DFT results

Compound	System	Theory	Remark	Result
shorted metal/ferroelectric/metal capacitor with a tetragonal BaTiO3 (001) film (space group P4mm) between a SrO-ended SrRuO3(001) bottom contact and a Pd(001) top contact	film 17 cation planes thick, TiO2-terminated, cubic perovskite SrRuO3 and fcc Pd both strained to fit the film, abrupt interfaces and a single domain, polarized downward, planes counted in the direction of P	r²SCAN+rVV10	not checked against measurements	DOS at the Fermi level in cation layer 7 2.6e-05 per eV per cation; DOS at the Fermi level in cation layer 8 3.2e-07 per eV per cation; DOS at the Fermi level in cation layer 9 4.7e-06 per eV per cation; DOS at the Fermi level in cation layer 10 1.7e-07 per eV per cation; DOS at the Fermi level in cation layer 11 2.9e-05 per eV per cation; DOS at the Fermi level in cation layer 12 1.9e-06 per eV per cation
a single Pt adatom on Ag(111) under 1.5% of biaxial compression	-	r²SCAN+rVV10	not checked against measurements	minimum activation energy for surface diffusion by hopping 0.044 eV
amorphous In2O3	O atom (bonded to 4 In; 3.60 Å from the defect) at two interstitial H from a split H2 (charge 0; as one H on metal and a hydroxyl; the metals nearest to either H are In at 1.7 Å, In at 2.7 Å, In at 2.8 Å, In at 2.9 Å and In at 3.2 Å)	r²SCAN	not checked against measurements; a learned potential made the glass; includes a lasting rearrangement of the glass; with the core hole its sign may differ	initial-state oxygen 1s core-electron binding energy minus its mean value in the film without defects 0.13 eV; O 1s binding energy shift without final-state effects, relative to the same atom in the absence of the defect -0.01 eV
single Zr atom on freestanding 1T-HfSe2 monolayer with two Se vacancies at nearest sites on opposite faces	-	HSE06+rVV10 on r²SCAN+rVV10 geometries	the same calculation in r2SCAN+rVV10 missed its lab check; the empty opening is metastable	binding energy at the most stable site, relative to the free atom (positive = bound) 5.44 eV; relative energy of the permeation transition state (reference: isolated atom) -4.15 eV; energy at the most stable site relative to an adatom on the pristine sheet -0.69 eV; energy difference between the penetration transition state and an adatom on the pristine sheet, positive if the transition state is higher 0.61 eV